Relaxed structures from a DFT study of the aqueous equilibrium [Mg(SO4)(H2O)5] ⇌ [Mg(SO4)(OH)(H2O)4]⁻ + H⁺; ligand, in any protonation state: sulfate

They can include metastable forms and fragments. Learned potentials proposed many of the starting structures.

A dissolved species (9 H, 1 Mg, 9 O and 1 S atoms, charge -1, singlet), relaxed in B3LYP-D4 in a continuum of water:
20
pbc="F F F"
Mg 0.16 0.66 -0.353
O 0.365 -0.671 1.235
S -0.051 -2.114 1.33
O -1.52 -2.186 1.078
O 0.278 -2.636 2.663
O 0.672 -2.871 0.268
O 0.954 -0.921 -1.568
O 2.163 1.257 0.081
O -0.569 2.004 1.16
O -1.831 -0.098 -0.581
O 0.065 1.996 -1.792
H -1.069 1.604 1.889
H 0.502 -1.103 -2.405
H 2.388 2.187 -0.081
H -2.098 -0.365 -1.473
H -0.796 2.133 -2.208
H 0.901 -1.76 -1.039
H -1.892 -0.919 -0.022
H -1.118 2.74 0.846
H 2.494 1.065 0.972

A dissolved species (7 H, 1 Mg, 8 O and 1 S atoms, charge -1, singlet), relaxed in B3LYP-D4 in a continuum of water:
17
pbc="F F F"
Mg -0.394 -0.682 -0.417
O 0.633 0.872 -1.303
S 1.347 2 -0.6
O 1.958 2.894 -1.59
O 2.383 1.396 0.288
O 0.34 2.726 0.228
O -0.94 -1.629 -2.001
O 1.345 -1.043 0.632
O -1.344 -2.137 0.78
O -1.461 0.785 0.57
H -0.66 -1.262 -2.849
H -1.799 0.656 1.469
H -1.674 -1.92 1.667
H 1.88 -0.202 0.646
H -0.916 1.618 0.576
H 1.338 -1.394 1.535
H -2.036 -2.677 0.368

A dissolved species (9 H, 1 Mg, 9 O and 1 S atoms, charge -1, singlet), relaxed in B3LYP-D4 in a continuum of water:
20
pbc="F F F"
Mg 0.15 0.244 -0.468
O -1.437 -0.95 0.066
S -1.641 -1.693 1.361
O -2.91 -2.429 1.316
O -0.489 -2.623 1.542
O -1.644 -0.69 2.466
O -1.155 1.806 -1.067
O 0.48 -0.181 -2.386
O 1.47 -1.228 0.339
O 1.932 1.451 -0.958
O 0.054 1.125 1.453
H -1.112 2.091 -1.993
H -1.195 2.622 -0.544
H 0.757 -1.075 -2.626
H 1.965 -1.738 -0.321
H 0.888 -1.883 0.809
H 1.753 1.008 -1.828
H 1.808 2.4 -1.113
H -0.554 0.556 1.997
H 0.881 1.187 1.954

A dissolved species (9 H, 1 Mg, 9 O and 1 S atoms, charge -1, singlet), relaxed in B3LYP-D4 in a continuum of water:
20
pbc="F F F"
Mg 0.165 0.21 -0.522
O -1.406 -1.043 -0.092
S -1.683 -1.769 1.2
O -0.522 -2.663 1.478
O -1.796 -0.749 2.283
O -2.926 -2.541 1.076
O -1.137 1.778 -1.128
O 0.545 -0.146 -2.446
O 1.45 -1.296 0.268
O 1.96 1.421 -0.897
O -0.036 1.076 1.405
H -1.073 2.078 -2.048
H -1.188 2.584 -0.592
H 0.863 -1.023 -2.697
H 0.868 -1.91 0.79
H 2.162 -1.028 0.868
H 1.812 1.029 -1.795
H 1.856 2.379 -1.003
H -0.677 0.499 1.901
H 0.763 1.114 1.952

A dissolved species with 12 outer waters (33 H, 1 Mg, 21 O and 1 S atoms, charge -1, singlet), relaxed in B3LYP-D4 in a continuum of water:
56
pbc="F F F"
Mg 0.949 -0.257 -0.718
O -0.987 -1.128 -0.603
S -1.51 -2.174 0.343
O -0.613 -3.356 0.285
O -1.487 -1.61 1.72
O -2.882 -2.542 -0.05
O 0.43 1.751 -1.029
O 1.036 -0.36 -2.737
O 1.752 -2.192 -0.442
O 2.956 0.473 -0.455
O 0.653 0.049 1.375
H -0.134 1.933 -1.807
H 0.128 2.294 -0.273
H 0.968 -1.245 -3.119
H 1.047 -2.804 -0.132
H 2.491 -2.245 0.197
H 3.289 0.694 -1.362
H 2.97 1.304 0.075
H -0.055 -0.537 1.726
H 1.406 0.036 2.019
O 3.983 -1.488 1.116
H 4.9 -1.773 0.993
H 3.831 -0.758 0.468
O -2.718 0.806 -1.587
H -2.178 1.114 -2.348
H -2.138 0.127 -1.17
O -0.188 2.703 1.509
H -0.01 1.742 1.622
H -1.14 2.753 1.266
O 2.841 0.278 2.967
H 3 1.137 2.523
H 3.393 -0.364 2.471
O -4.038 -1.593 -2.451
H -3.648 -2.05 -1.678
H -3.727 -0.674 -2.32
O -2.79 2.494 0.553
H -2.794 1.962 -0.286
H -3.477 3.168 0.449
O -0.781 1.325 -3.486
H -0.062 0.621 -3.317
H -0.538 1.8 -4.294
O 3.387 0.691 -3.122
H 2.457 0.28 -3.087
H 3.265 1.572 -3.506
O 0.748 -4.006 2.648
H 0.233 -3.768 1.846
H 0.566 -3.286 3.27
O -3.17 0.494 2.475
H -2.518 -0.19 2.209
H -3.047 1.226 1.83
O 2.759 2.595 1.305
H 3.298 3.4 1.283
H 1.831 2.897 1.314
O -5.051 -1.147 1.15
H -4.356 -1.671 0.702
H -4.528 -0.5 1.672

A dissolved species with 12 outer waters (31 H, 1 Mg, 20 O and 1 S atoms, charge -1, singlet), relaxed in B3LYP-D4 in a continuum of water:
53
pbc="F F F"
Mg -1.043 0.003 0.545
O 0.363 1.226 -0.388
S 1.105 2.388 0.221
O 1.866 3.072 -0.835
O 2.009 1.852 1.273
O 0.102 3.3 0.833
O -1.372 -1.013 -1.103
O 0.251 -0.141 2.117
O -2.422 -1.167 1.62
O -2.131 1.708 0.878
H -1.318 -0.446 -1.895
H -2.71 1.678 1.676
H -2.093 -1.874 2.241
H 1.031 0.446 2.013
H -1.507 2.464 0.971
H 0.572 -0.985 2.523
H -3.007 -1.628 0.969
O 0.609 -2.652 -1.351
H 0.375 -3.381 -1.944
H -0.222 -2.059 -1.265
O 2.429 -2.821 0.726
H 2.877 -1.946 0.644
H 1.759 -2.82 0.002
O -1.524 -3.056 3.312
H -1.748 -3.949 3.011
H -0.542 -2.989 3.228
O -3.653 -2.152 -0.611
H -2.778 -1.751 -0.936
H -3.571 -3.106 -0.752
O -3.646 0.911 3.009
H -4.607 0.933 2.885
H -3.354 0.056 2.617
O 2.016 -0.371 -2.005
H 1.389 0.226 -1.538
H 1.6 -1.26 -1.914
O -1.303 0.886 -3.309
H -0.567 1.548 -3.315
H -1.313 0.525 -4.207
O 2.546 0.779 -4.406
H 2.361 0.26 -3.582
H 2.137 0.272 -5.122
O 1.127 -2.531 3.021
H 1.754 -2.576 3.758
H 1.649 -2.725 2.188
O 0.786 2.717 -3.414
H 1.151 2.868 -2.515
H 1.437 2.116 -3.844
O 3.601 -0.315 0.295
H 3.201 -0.339 -0.604
H 3.118 0.42 0.729
O 0.632 6.013 0.936
H 0.136 6.337 1.703
H 0.446 5.047 0.911

A dissolved species (10 H, 1 Mg, 9 O and 1 S atoms, singlet), relaxed in B3LYP-D4 in a continuum of water:
21
pbc="F F F"
Mg 0.382 -0.294 0.009
O -1.303 -0.02 -1.11
S -2.455 0.911 -0.824
O -1.911 2.298 -0.759
O -3.022 0.536 0.504
O -3.462 0.786 -1.883
O 2.113 -0.437 1.168
O -0.846 -0.482 1.7
O 0.315 -2.38 -0.153
O 0.55 1.797 0.189
O 1.496 -0.304 -1.771
H -0.315 2.177 -0.121
H 2.776 0.272 1.142
H 2.616 -1.267 1.168
H -0.593 -0.034 2.521
H -1.736 -0.117 1.446
H 0.986 -2.852 -0.671
H 0.158 -2.924 0.635
H 0.714 2.182 1.063
H 2.425 -0.024 -1.733
H 1.112 0.178 -2.52

A dissolved species (10 H, 1 Mg, 9 O and 1 S atoms, singlet), relaxed in B3LYP-D4 in a continuum of water:
21
pbc="F F F"
Mg -0.142 0.251 0.392
O 0.737 0.606 -1.42
S 0.929 -0.376 -2.549
O 1.622 0.283 -3.661
O 1.724 -1.523 -2.025
O -0.42 -0.855 -2.967
O -0.955 -0.177 2.269
O -1.252 2.026 0.325
O -1.714 -0.692 -0.628
O 1.376 1.352 1.326
O 0.911 -1.569 0.532
H -0.995 -1.098 2.57
H -1.807 0.217 2.516
H -2.212 1.978 0.188
H -1.115 2.714 0.994
H -1.402 -0.861 -1.558
H -2.049 -1.537 -0.294
H 2.241 1.387 0.888
H 1.563 1.21 2.267
H 1.342 -1.706 -0.354
H 1.619 -1.63 1.19

A dissolved species with 12 outer waters (34 H, 1 Mg, 21 O and 1 S atoms, singlet), relaxed in B3LYP-D4 in a continuum of water:
57
pbc="F F F"
Mg -0.361 -0.343 0.475
O 0.422 0.017 -1.373
S 0.491 -0.876 -2.575
O 1.247 -0.19 -3.635
O 1.166 -2.146 -2.179
O -0.897 -1.184 -3.016
O -1.146 -0.722 2.354
O -1.305 1.535 0.44
O -2.026 -1.242 -0.48
O 1.346 0.539 1.371
O 0.623 -2.249 0.503
H -1.287 -1.67 2.558
H -1.989 -0.242 2.53
H -1.9 1.674 1.205
H -0.704 2.327 0.369
H -1.843 -1.291 -1.447
H -2.343 -2.146 -0.214
H 1.87 1.169 0.791
H 1.157 1.029 2.187
H 0.814 -2.453 -0.444
H 1.512 -2.191 0.929
O -1.053 -3.506 2.27
H -0.677 -4.177 2.859
H -0.341 -3.261 1.632
O 3.068 -1.587 1.532
H 3.443 -1.847 2.386
H 2.6 -0.732 1.675
O 4.924 3.31 0.977
H 4.705 4.02 1.601
H 5.416 2.664 1.508
O -3.268 0.973 2.346
H -3.859 1.327 3.027
H -3.84 0.694 1.585
O -2.932 -3.661 0.303
H -3.836 -3.579 0.642
H -2.361 -3.758 1.102
O 3.779 -1.744 -1.2
H 2.887 -1.961 -1.552
H 3.648 -1.701 -0.23
O 2.689 2.196 -0.199
H 3.005 1.722 -1.014
H 3.488 2.593 0.219
O -3.198 2.159 -1.506
H -3.324 3.12 -1.506
H -2.466 1.99 -0.867
O -4.429 0.142 0.025
H -4.274 0.937 -0.527
H -3.638 -0.407 -0.177
O -2.523 0.898 -3.925
H -2.761 1.371 -3.099
H -1.93 0.175 -3.627
O 0.345 3.591 -0.018
H 1.231 3.163 -0.125
H 0.46 4.239 0.693
O 3.583 0.791 -2.352
H 3.797 -0.067 -1.912
H 2.796 0.568 -2.895

A dissolved species (9 H, 1 Mg, 9 O and 1 S atoms, charge -1, singlet), relaxed in B3LYP-D4 in a continuum of water:
20
pbc="F F F"
Mg 0.204 0.576 0.252
O -0.413 -1.355 0.611
S -0.551 -2.492 -0.369
O 0.774 -2.694 -1.024
O -0.976 -3.705 0.34
O -1.555 -2.091 -1.396
O -1.149 0.569 -1.395
O 1.779 -0.208 -0.924
O -1.379 1.422 1.531
O 0.634 2.514 0.19
O 1.402 0.358 1.994
H -1.4 -0.376 -1.57
H -0.84 0.928 -2.24
H 1.93 0.184 -1.798
H 1.556 -1.164 -1.086
H -0.978 2.264 1.209
H -2.28 1.408 1.172
H 0.519 2.983 -0.647
H 1.106 -0.284 2.659
H 1.617 1.163 2.49

A dissolved species (7 H, 1 Mg, 8 O and 1 S atoms, charge -1, singlet), relaxed in B3LYP-D4 in a continuum of water:
17
pbc="F F F"
Mg -0.366 -0.841 0.179
O 1.235 0.03 -0.759
S 1.414 1.496 -1.077
O 1.289 2.255 0.201
O 0.32 1.898 -2.005
O 2.73 1.706 -1.689
O -1.485 0.031 -1.364
O -0.358 0.665 1.592
O 1.083 -2.129 0.954
O -1.718 -2.136 0.668
H 1.974 -1.803 1.155
H 0.207 1.4 1.229
H -2.607 -2.024 0.308
H -0.985 0.812 -1.722
H 0.853 -2.748 1.664
H -1.192 1.067 1.877
H -2.396 0.32 -1.211

A dissolved species (9 H, 1 Mg, 9 O and 1 S atoms, charge -1, singlet), relaxed in B3LYP-D4 in a continuum of water:
20
pbc="F F F"
Mg 0.412 -0.34 0.316
O -0.325 1.366 -0.571
S -1.432 1.479 -1.588
O -2.671 0.914 -0.981
O -1.62 2.887 -1.957
O -1.044 0.663 -2.775
O -1.6 -0.968 0.618
O 0.402 0.57 2.333
O 2.33 0.481 -0.074
O 0.404 -1.262 -1.583
O 1.247 -1.751 1.444
H -2.176 -0.329 0.121
H -1.921 -0.967 1.532
H 1.065 1.253 2.516
H 0.845 -0.296 2.522
H 3.055 0.229 0.519
H 2.403 1.442 -0.181
H 0 -2.141 -1.649
H -0.124 -0.672 -2.185
H 0.748 -2.558 1.619

A dissolved species (9 H, 1 Mg, 9 O and 1 S atoms, charge -1, singlet), relaxed in B3LYP-D4 in a continuum of water:
20
pbc="F F F"
Mg 0.125 0.504 0.186
O -1.599 -0.617 0.201
S -1.851 -1.932 -0.491
O -3.225 -2.375 -0.226
O -0.861 -2.918 0.031
O -1.626 -1.731 -1.952
O 0.255 0.19 -1.922
O 0.14 0.624 2.305
O 1.998 1.663 0.038
O 1.225 -1.283 0.458
O -0.511 2.39 0.1
H 0.038 0.964 -2.463
H -0.435 -0.494 -2.133
H 0.813 0.128 2.797
H 0.12 1.506 2.709
H 1.322 2.389 0.028
H 2.517 1.795 0.846
H 0.588 -2.036 0.322
H 1.963 -1.445 -0.148
H -0.997 2.677 -0.684

A dissolved species with 12 outer waters (33 H, 1 Mg, 21 O and 1 S atoms, charge -1, singlet), relaxed in B3LYP-D4 in a continuum of water:
56
pbc="F F F"
Mg 1.198 0.7 0.112
O -0.366 -0.602 -0.2
S -0.401 -1.926 -0.876
O -1.805 -2.424 -0.817
O 0.498 -2.858 -0.133
O 0.048 -1.788 -2.275
O 1.554 0.559 -2.014
O 0.923 0.463 2.231
O 2.903 1.922 0.289
O 2.532 -0.96 0.328
O -0.025 2.312 0.06
H 1.216 1.338 -2.53
H 1.04 -0.22 -2.327
H 0.656 -0.472 2.442
H 0.159 1.027 2.499
H 2.696 2.828 -0.025
H 3.19 1.997 1.229
H 2.036 -1.798 0.218
H 3.21 -0.953 -0.386
H -0.719 2.235 -0.619
O 3.328 1.586 2.981
H 3.191 2.326 3.591
H 2.448 1.146 2.905
O 1.565 4.053 -0.944
H 0.867 3.453 -0.49
H 1.391 4.957 -0.642
O -1.23 2.141 2.286
H -0.777 2.321 1.37
H -1.31 2.992 2.74
O 0.126 -2.124 2.623
H -0.856 -2.08 2.534
H 0.396 -2.49 1.755
O 4.079 -0.555 -1.943
H 4.78 0.097 -1.795
H 3.273 -0.024 -2.141
O -3.345 0.584 1.697
H -4.15 0.91 2.126
H -2.619 1.213 1.957
O 0.261 -5.585 -0.795
H 0.44 -4.654 -0.547
H -0.688 -5.561 -1.043
O -2.588 -2.081 1.943
H -2.41 -2.289 1.003
H -2.881 -1.141 1.924
O -3.431 -0.063 -1.017
H -3.443 0.201 -0.069
H -2.925 -0.902 -1.022
O 0.499 2.751 -3.215
H -0.404 2.534 -2.897
H 0.854 3.371 -2.54
O -2.015 2.024 -2.11
H -2.507 1.236 -1.758
H -2.682 2.723 -2.185
O -2.442 -5.029 -1.463
H -2.263 -4.088 -1.232
H -3.071 -5.334 -0.792
